compound, symmetry, theory, average distance from the Al site to its 12 nearest neighbors [Å]
Al3Sn, C2/m, PBEsol, 2.989
Al2HgSn, Cm, PBEsol, 3.016
AlTa2IrCo8, Cm, PBE, 2.569